DFT results

SevenNet-l3i5 (machine-learned potential) predicts that AgIn5 (I4/mcm) has a bulk modulus B of 38 GPa.
DFT-r2SCAN predicts that Pd3Zn8 (C2/m) has a bulk modulus B of 132 GPa.
DFT-PBEsol gives DyFe3B2 (P6/mmm) a bulk modulus B of 196 GPa.
DFT-r2SCAN predicts that Y2PdMn3Sn4 (P-4m2) has a bulk modulus B of 62 GPa.
DFT-PBEsol predicts that InAl3N3As (Cm) (remark: doubtful: the cell may not be fully relaxed) has a bulk modulus B of 53 GPa.
rVV10 predicts that C10Br22 (P-1) (remark: doubtful: the cells may differ in a second way, such as a distortion that only some of them made, so their differences needn't come from the stated change) has a bulk modulus B of 16 GPa.
DFT-PBEsol gives Zr3PtNiCuAl3 (P-6) a bulk modulus B of 149 GPa.
DFT-r2SCAN gives Ba2PtIrSb2 (P-6m2) a bulk modulus B of 68 GPa.
DFT-HSE06 predicts that La3AgN3 (P4/mmm) has a bulk modulus B of 117 GPa.
BEEF-vdW gives MnPtSe4 (C2/m) (remark: doubtful: it relaxed to a cell whose proportions differ from the given one's by over 8%) a bulk modulus B of 18 GPa.
PET-MAD-S 1.6 (machine-learned potential) gives ordered Mo3Sn0.5Si0.5 (P4/mmm) a bulk modulus B of 207 GPa.
rVV10 gives Kr (Fm-3m) a bulk modulus B of 6 GPa. Experimentally, Kr (solid, Fm-3m) has a bulk modulus of 3.45 GPa (0 K).
SevenNet-0 (machine-learned potential) gives LaCo12B6 (R-3m) a bulk modulus B of 199 GPa.
PET-OMat-S (machine-learned potential) predicts that Ti2HfC (P6_3/mmc) has a bulk modulus B of 121 GPa.
PET-OMAD-S (machine-learned potential) predicts that Pb6SSe3Te2 (P3m1) has a bulk modulus B of 47 GPa.
DFT-HSE06 predicts that CsBrF2 (P6_3/mmc) (lattice fixed to that of CsIF2) has a bulk modulus B of 9 GPa.
PET-MAD-S 1.6 (machine-learned potential) predicts that CaPdInGe (R3m) has a bulk modulus B of 58 GPa.
PET-OMat-S (machine-learned potential) predicts that Nb5Mn4Co (P4/mmm) has a bulk modulus B of 197 GPa.
DFT-PBEsol gives Ag3Cd2BiO6 (C2/m) a bulk modulus B of 101 GPa.
MACE-MPA-0 (machine-learned potential) predicts that Sc2PtGa (P4/mmm) (lattice fixed to that of Sc2CoGa) has a bulk modulus B of 148 GPa.
DFT-PBEsol gives V2Ru (P-3m1) a bulk modulus B of 258 GPa.
DFT-PBEsol gives TaMn4Al3 (P4/mmm) (remark: doubtful: the cell is unstable against strain in DFT) a bulk modulus B of 181 GPa.
PET-OMat-S (machine-learned potential) predicts that La2Ag3Al4Ge (P-4m2) has a bulk modulus B of 75 GPa.
MACE-MPA-0+D3(BJ) (machine-learned potential) predicts that Sc2Ge2O7 (C2/m) (under 9 GPa) has a bulk modulus B of 176 GPa.
DFT-r2SCAN gives TiPtGa (P63/mmc) a bulk modulus B of 179 GPa.
PET-OMat-S (machine-learned potential) gives InScTl2Se4 (P2/m) a bulk modulus B of 41 GPa.
DFT-PBEsol gives HfFePtSi2 (I-4m2) (lattice fixed to that of HfFeNiSi2) a bulk modulus B of 302 GPa.
CAM-B3LYP gives KBaSb (F-43m) a bulk modulus B of 21 GPa.
SevenNet-l3i5 (machine-learned potential) gives Ti2Co3Ag2 (R3m) a bulk modulus B of 111 GPa.
PET-OMat-S (machine-learned potential) predicts that AgCu4NiBi2 (Pm) has a bulk modulus B of 91 GPa.
DFT-PBEsol predicts that Hf3RhMn2Al3 (P-62m) has a bulk modulus B of 129 GPa.
MACE-MPA-0 (machine-learned potential) predicts that Nb8Ti3AlMo4 (Pm-3m) has a bulk modulus B of 159 GPa.